Q: What does GGA-PBE give for a (100)-oriented tetragonal Co₂IrPt surface (I4̄m2, tetragonal) (5.5 Å film)?
A: The net spin moment is 1.1 Bohr magnetons per atom.

Task: estimate the r²SCAN result for trigonal GeSe₆Sn₂ (P3̄1m, trigonal).
Answer: calculated lowest direct band-gap energy E_dir 0.633 eV